Computed values

| Compound | Space group | Functional | Total (electronic + ionic) dielectric constant | experiment |
|---|---|---|---|---|
| Al2O2(C4O4) | C2/m, #12 | r2SCAN+rVV10 | 5.4 | - |
| TlLu(SO4)2 | R-3, #148 | r2SCAN+rVV10 | 9.2 | - |
| NaLi2TaS4 | I-42m, #121 | r2SCAN | 7.1 | - |
| KLi5Sb2 | R-3m | r2SCAN | 17.7 | - |
| BeHfF6 | P1, #1 | r2SCAN | 7.5 | - |
| NaZrNSe | Pmmn, #59 | r2SCAN+rVV10 | 20.1 | - |
| Li6TeO6 | R-3, #148 | r2SCAN+rVV10 | 10.8 | - |
| NaLi2(NO3)3 | C2/c, #15 | r2SCAN | 7.8 | - |
| Na2TiO3 | C2/m, #12 | HSE06 | 52.2 | - |
| cotunnite-type SnCl2 | Pnma | r2SCAN+rVV10 | 59.1 | - |
| Y2Si2O(P2O7)3 | R-3c, #167 | r2SCAN | 5.3 | - |
| alpha-AlPO4 | - | r2SCAN | 4.5 | static permittivity = 4.73 (berlinite, single crystal, in the basal plane, constant stress) |
| CsNa2LuF6 | P21, #4 | r2SCAN | 7.3 | - |
| Y2AsO4(N3) | P-1, #2 | r2SCAN+rVV10 | 10.1 | - |
| CsTaF6 | R-3, #148 | r2SCAN+rVV10 | 5.4 | - |
| WAs2Te2 | P3m1, #156 | r2SCAN+rVV10 | 13.4 | - |